Simulation summary

## amorphous multicomponent oxide with In, Ga and Zn cations in a mole ratio of 10:1:1, O atom (bonded to 3 In and 1 Zn at 2.02 to 2.30 Å), defect-free, quenched sample 6
r2SCAN results
remark: such values missed their lab check; a learned potential made the glass
quadrupole coupling C_Q of ¹⁷O: 2.79 MHz
field-gradient asymmetry η: 0.63

## amorphous In-Ga-Zn oxide (In:Ga:Zn = 5:1:6), O atom (bonded to 2 In and 2 Zn; 3.52 Å from the defect) at interstitial H (charge +1; as a hydroxyl; nearest metals Zn at 2.4 Å, In at 2.5 Å, In at 2.6 Å, In at 2.7 Å and In at 3.0 Å)
r2SCAN results
remark: such values missed their lab check; a learned potential made the glass; the structure isn't a minimum in HSE06
quadrupole coupling C_Q of ¹⁷O: 3.32 MHz
field-gradient asymmetry η: 0.53

## In-Ga-O in the amorphous phase (In:Ga at. ratio 1:5), O atom (bonded to 3 Ga; to 1 In and 2 Ga without the defect; 1.62 Å from the defect) at interstitial H (charge -1; as a hydroxyl; nearest metals Ga at 2.6 Å, In at 2.7 Å, Ga at 2.8 Å, Ga at 2.9 Å and Ga at 3.2 Å)
HSE06 on r2SCAN geometries results
remark: such values missed their lab check; a learned potential made the glass; metals trap two of the electrons, and in HSE06 such forms are almost never as stable as charge +1; includes a lasting rearrangement of the glass
quadrupole coupling C_Q of ¹⁷O: -3.59 MHz

## amorphous In-Ga-Zn oxide (In:Ga:Zn = 2:3:1), O atom (bonded to 2 In and 2 Ga; to 3 Ga without the defect; 2.54 Å from the defect) at interstitial H (charge -1; as a hydroxyl; nearest metals Ga at 2.3 Å, Zn at 2.5 Å, In at 2.6 Å, Ga at 3.1 Å and In at 3.1 Å)
LAK on r2SCAN geometries results
remark: such values missed their lab check; a learned potential made the glass; metals trap two of the electrons, and in HSE06 such forms are almost never as stable as charge +1; includes a lasting rearrangement of the glass
quadrupole coupling C_Q of ¹⁷O: 2.38 MHz

## amorphous multicomponent oxide with In, Ga and Zn cations in a mole ratio of 1:1:2, O atom (bonded to 2 In, 1 Ga and 1 Zn; 3.11 Å from the defect) at an O vacancy (charge 0; the missing O was bonded to 1 In, 1 Ga and 2 Zn; nearest metals Zn at 1.8 Å, In at 1.9 Å, Zn at 1.9 Å, Ga at 2.5 Å and Zn at 3.4 Å)
LAK on r2SCAN geometries results
remark: such values missed their lab check; a learned potential made the glass
quadrupole coupling C_Q of ¹⁷O: -2.28 MHz

## amorphous multicomponent oxide with In, Ga and Zn cations in a mole ratio of 4:1:1, O atom (bonded to 3 In and 1 Zn at 2.07 to 2.19 Å), defect-free, quenched sample 5
HSE06 on r2SCAN geometries results
remark: such values missed their lab check; a learned potential made the glass; the sign means little, as η is near 1
quadrupole coupling C_Q of ¹⁷O: 2.16 MHz

## amorphous Ga-Zn oxide (Ga:Zn = 1:2), O atom (bonded to 1 Ga and 2 Zn; 2.77 Å from the defect) at interstitial H (charge -1; as a hydroxyl; nearest metals Ga at 2.5 Å, Zn at 2.6 Å, Ga at 2.7 Å, Zn at 2.7 Å and Zn at 2.7 Å)
HSE06 on r2SCAN geometries results
remark: such values missed their lab check; a learned potential made the glass; metals trap two of the electrons, and in HSE06 such forms are almost never as stable as charge +1
quadrupole coupling C_Q of ¹⁷O: 4.20 MHz

## amorphous Ga-Zn oxide (Ga:Zn = 5:1), O atom (bonded to 1 Ga and 3 Zn; 3.07 Å from the defect) at interstitial H (charge -1; as H on metal; nearest metals Zn at 1.6 Å, Ga at 1.7 Å, Ga at 3.0 Å, Ga at 3.1 Å and Ga at 3.6 Å)
r2SCAN results
remark: such values missed their lab check; a learned potential made the glass; usually not the lowest form at this charge
quadrupole coupling C_Q of ¹⁷O: -3.99 MHz
field-gradient asymmetry η: 0.70